β-Si3N4 (P63/m), H(i), spin state with total moment 0 μB for defect charge +1 and 1 μB for defect charge 0, metastable form of the defect at charge 0 / HISS (remark: one charge is never the lowest (negative U); such values missed their lab check) / vertical photoionization energy (electron release from charge 0): 2.69 eV / vertical emission energy if radiative (hole capture at charge 0): 3.93 eV
gaseous Cu(PH3), name: (phosphine)copper / ωB97X-D3(BJ) / Hirshfeld charge on the Cu atom: -0.13 e / Hirshfeld charge on the phosphine ligand: 0.13 e / Hirshfeld spin population on the Cu atom: 0.88 / Hirshfeld spin population on the phosphine ligand: 0.12